When Bi₂Sn₂Ca (P2₁/m, no. 11) is calculated with DFT (PBEsol), the volumetric mass density is 8.099 g/cm3, the average nearest-neighbor distance ⟨d_NN⟩ is 3.273 Å and the average bond length from Bi to its 12 closest atoms is 3.495 Å. When PdCo₄Fe₃B₈ (P1, no. 1) is calculated with DFT (PBEsol), the volumetric mass density is 7.835 g/cm3, the average nearest-neighbor distance ⟨d_NN⟩ is 1.949 Å, the unit cell dimension a is 3.939 Å, the b lattice parameter is 5.224 Å, the unit-cell edge length c is 6.141 Å and the average bond length from Pd to its 7 closest atoms is 2.207 Å. We ran hybrid DFT (HSE06) on In₄TeS₃ (Fmm2, no. 42) and found that its volumetric mass density is 5.008 g/cm3, its average nearest-neighbor distance ⟨d_NN⟩ is 2.746 Å, its unit cell dimension a is 6.755 Å, its b lattice parameter is 11.57 Å, its unit-cell edge length c is 11.59 Å and its average bond length from Te to its 2 closest atoms is 2.794 Å. We ran DFT (r2SCAN) on Al₂NiCo₅Nb₄ (Amm2, no. 38) and found that its volumetric mass density is 8.256 g/cm3, its average nearest-neighbor distance ⟨d_NN⟩ is 2.476 Å, its unit cell dimension a is 7.601 Å, its b lattice parameter is 4.893 Å, its unit-cell edge length c is 8.426 Å and its average bond length from Co to its 12 closest atoms is 2.609 Å. We ran hybrid DFT (HSE06) on Zn₂CaCs₂Se₃S (Cm, no. 8) and found that its volumetric mass density is 4.416 g/cm3, its average nearest-neighbor distance ⟨d_NN⟩ is 2.752 Å, its unit cell dimension a is 15.95 Å, its b lattice parameter is 4.187 Å, its unit-cell edge length c is 8.386 Å and its cell angle beta (conventional cell) is 108.7 °. When Pb₃Sn₅Ru (P6̄2m, no. 189) is calculated with DFT (r2SCAN), the volumetric mass density is 9.154 g/cm3, the average nearest-neighbor distance ⟨d_NN⟩ is 2.936 Å, the unit cell dimension a is 8.004 Å, the unit-cell edge length c is 4.304 Å, the nearest-neighbor distance averaged over Sn atoms is 2.964 Å and the nearest-neighbor distance averaged over Pb atoms is 2.925 Å. When Hg₂Cd₂S₂SeTe (Amm2, no. 38) is calculated with DFT (r2SCAN), the volumetric mass density is 6.431 g/cm3, the average nearest-neighbor distance ⟨d_NN⟩ is 2.619 Å, the unit cell dimension a is 4.350 Å, the b lattice parameter is 8.708 Å, the unit-cell edge length c is 12.22 Å and the average bond length from Cd to its 4 closest atoms is 2.651 Å. We ran hybrid DFT (HSE06) on NiBe₆O₈ (Fm3̄m, no. 225) and found that its volumetric mass density is 4.056 g/cm3, its average nearest-neighbor distance ⟨d_NN⟩ is 1.813 Å, its unit cell dimension a is 7.333 Å and its average bond length from Be to its 6 closest atoms is 1.833 Å. We ran DFT (PBEsol) on La₆Mg₄BC (C2/m, no. 12) and found that its volumetric mass density is 4.793 g/cm3, its average nearest-neighbor distance ⟨d_NN⟩ is 2.763 Å, its unit cell dimension a is 10.76 Å, its b lattice parameter is 7.239 Å, its unit-cell edge length c is 8.903 Å and its cell angle beta (conventional cell) is 107.6 °. We ran rVV10 on PbGe₃Se₄ (Pm, no. 6) and found that its volumetric mass density is 5.623 g/cm3, its average nearest-neighbor distance ⟨d_NN⟩ is 2.637 Å, its unit cell dimension a is 6.870 Å, its b lattice parameter is 3.953 Å, its unit-cell edge length c is 8.376 Å and its cell angle beta (conventional cell) is 105.9 °. When Ga13N2 (R-3m) is calculated with DFT (r2SCAN), the volumetric mass density is 5.394 g/cm3, the average nearest-neighbor distance ⟨d_NN⟩ is 2.136 Å, the unit cell dimension a is 7.439 Å, the unit-cell edge length c is 18.01 Å and the average bond length from N to its 4 closest atoms is 1.963 Å. We ran r2SCAN+D3(BJ) on W₄Te₇S (Pm, no. 6) and found that its volumetric mass density is 9.145 g/cm3, its average nearest-neighbor distance ⟨d_NN⟩ is 2.688 Å, its unit cell dimension a is 6.164 Å, its b lattice parameter is 3.457 Å, its unit-cell edge length c is 14.15 Å and its cell angle beta (conventional cell) is 90.93 °. We ran hybrid DFT (HSE06) on Ag₂GeS₂Te (Cmc2₁, no. 36) and found that its volumetric mass density is 5.217 g/cm3, its average nearest-neighbor distance ⟨d_NN⟩ is 2.383 Å, its unit cell dimension a is 12.09 Å, its b lattice parameter is 7.293 Å, its unit-cell edge length c is 6.934 Å and its average bond length from Te to its 4 closest atoms is 2.736 Å. We ran DFT (r2SCAN) on Bi₃Y₄PS₄ (I4̄2m, no. 121) and found that its volumetric mass density is 6.595 g/cm3, its average nearest-neighbor distance ⟨d_NN⟩ is 2.789 Å, its unit cell dimension a is 5.768 Å, its unit-cell edge length c is 17.28 Å, its average bond length from Bi to its 4 closest atoms is 2.884 Å and its average bond length from P to its 4 closest atoms is 2.884 Å. We ran r2SCAN+D3(BJ) on TiSn2S2Te4 (C2/m) and found that its volumetric mass density is 5.675 g/cm3, its average nearest-neighbor distance ⟨d_NN⟩ is 2.693 Å, its unit cell dimension a is 14.51 Å, its b lattice parameter is 3.801 Å, its unit-cell edge length c is 9.405 Å and its cell angle beta (conventional cell) is 104.1 °. We ran DFT (r2SCAN) on GaIn₂PtZr₄ (I4/mmm, no. 139) and found that its volumetric mass density is 8.839 g/cm3, its average nearest-neighbor distance ⟨d_NN⟩ is 2.995 Å, its unit cell dimension a is 4.381 Å, its unit-cell edge length c is 33.64 Å, its average bond length from In to its 12 closest atoms is 3.102 Å and its average bond length from Ga to its 12 closest atoms is 3.066 Å. When U₄SbPN₄ (Cmmm, no. 65) is calculated with DFT (PBEsol), the volumetric mass density is 11.55 g/cm3, the average nearest-neighbor distance ⟨d_NN⟩ is 2.413 Å, the unit cell dimension a is 5.321 Å, the b lattice parameter is 11.79 Å, the unit-cell edge length c is 5.320 Å and the average bond length from Sb to its 22 closest atoms is 3.492 Å. When Ba4Ag3Al (Pmm2) is calculated with DFT (r2SCAN), the volumetric mass density is 5.078 g/cm3, the average nearest-neighbor distance ⟨d_NN⟩ is 3.145 Å, the unit cell dimension a is 4.820 Å, the b lattice parameter is 4.932 Å, the unit-cell edge length c is 12.38 Å and the average bond length from Ag to its 2 closest atoms is 2.873 Å. When Al2In3GaN2As4 (Cm) is calculated with DFT (r2SCAN), the volumetric mass density is 5.294 g/cm3, the average nearest-neighbor distance ⟨d_NN⟩ is 2.263 Å, the unit cell dimension a is 20.08 Å, the b lattice parameter is 3.812 Å, the unit-cell edge length c is 6.899 Å and the cell angle beta (conventional cell) is 109.1 °. When AgLi₅Y₄La₂ (I4/mmm, no. 139) is calculated with DFT (r2SCAN), the volumetric mass density is 4.030 g/cm3, the average nearest-neighbor distance ⟨d_NN⟩ is 3.227 Å, the unit cell dimension a is 5.234 Å, the unit-cell edge length c is 23.34 Å, the average bond length from Ag to its 13 closest atoms is 3.374 Å and the average bond length from Li to its 13 closest atoms is 3.444 Å. We ran DFT (PBEsol) on Co₈Ru (I4/mmm, no. 139) and found that its volumetric mass density is 9.861 g/cm3, its average nearest-neighbor distance ⟨d_NN⟩ is 2.429 Å, its unit cell dimension a is 7.431 Å, its unit-cell edge length c is 3.492 Å and its average bond length from Co to its 12 closest atoms is 2.471 Å. We ran hybrid DFT (HSE06) on GaB₄As₂P₂Sb (P1, no. 1) and found that its volumetric mass density is 4.935 g/cm3, its average nearest-neighbor distance ⟨d_NN⟩ is 2.060 Å, its unit cell dimension a is 4.961 Å, its b lattice parameter is 6.017 Å, its unit-cell edge length c is 6.037 Å and its average bond length from P to its 3 closest atoms is 1.984 Å. When Co₂Cu₂Lu₂AsP₃ (C2, no. 5) is calculated with DFT (r2SCAN), the volumetric mass density is 8.905 g/cm3, the average nearest-neighbor distance ⟨d_NN⟩ is 2.393 Å, the unit cell dimension a is 5.417 Å, the b lattice parameter is 9.604 Å, the unit-cell edge length c is 5.468 Å and the cell angle beta (conventional cell) is 90.51 °. When Si₈Ge₅CSn₂ (Pm, no. 6) is calculated with DFT (r2SCAN), the volumetric mass density is 4.117 g/cm3, the average nearest-neighbor distance ⟨d_NN⟩ is 2.318 Å, the unit cell dimension a is 6.720 Å, the b lattice parameter is 3.906 Å, the unit-cell edge length c is 13.06 Å and the cell angle beta (conventional cell) is 99.92 °.